Li2Si5B50O18 (P1) by r2SCAN+rVV10 => shear modulus G 92 GPa, Young's modulus of elasticity 221 GPa